Calculated properties

Crystal	Case	Functional	Remark	Fermi energy minus valence-band-edge energy at a sheet hole density of 3×10¹³ cm⁻² [meV]	Fermi energy minus valence-band-edge energy at a sheet hole density of 1×10¹³ cm⁻² [meV]	Fermi energy minus valence-band-edge energy at a sheet hole density of 0.3×10¹³ cm⁻² [meV]	Fermi energy minus conduction-band-edge energy for a 2D electron concentration of 0.3×10¹³ cm⁻² [meV]	Fermi energy minus conduction-band-edge energy for a 2D electron concentration of 1×10¹³ cm⁻² [meV]	Fermi energy minus conduction-band-edge energy for a 2D electron concentration of 3×10¹³ cm⁻² [meV]
3-layer stack of H-MoTe2 in AbA BcB AbA stacking	sites lettered from the bottom, anions in capitals, doped by two symmetric gates, carriers at 300 K, atoms held fixed	LDA	not checked against measurements; rough if the carriers fill a light pocket	1	31	63	-70	-37	-3